Simulation summary

At the r²SCAN+rVV10 level, a (021)-oriented surface of Ta₃NbB (tantalum niobium boride) in Cmcm shows an E_vac − EF of 3.8 eV.
According to r2SCAN, the V₂BC(101) surface in Cmcm has an E_vac − EF of 4.5 eV.
At the r2SCAN level, a (310)-oriented surface of RbAu₃Ga₂ intermetallic in Pnma shows an E_vac − EF of 3.6 eV.
At the r2SCAN level, a (001)-oriented surface of Pr₂CuSi₂ (praseodymium copper silicide) in C2/m shows an E_vac − EF of 2.7 eV.